{"compound": "TiMo2ReS8", "space_group": "Pmm2", "system": "Se atom occupying a S lattice site (Se_S) (next to 2 Mo and 1 Ti), 1 out of 16", "method": "DFT-PBE", "remark": "doubtful: it includes the strain energy of another functional's geometry", "ΔE_sub [eV]": 0.30}
{"compound": "Li2AuCd", "space_group": "Fm-3m", "system": "Ag atom occupying a Cd lattice site (Ag_Cd), 1 out of 8", "method": "DFT-PBEsol", "ΔE_sub [eV]": 0.18}